{"compound": "Sr8RuIr3", "space_group": "Pm-3m", "method": "PET-OMat-S (machine-learned potential)", "remark": "doubtful: the cell and its end members may not have kept one structure", "formation energy referenced to the Fm-3m phases of Sr2Ir and Sr2Ru [meV/atom]": -2.473}
{"compound": "Sr4IrRu", "space_group": "P4/mmm", "method": "OFR2", "remark": "doubtful: the cell and its end members may not have kept one structure", "formation energy referenced to the Fm-3m phases of Sr2Ir and Sr2Ru [meV/atom]": -3.957}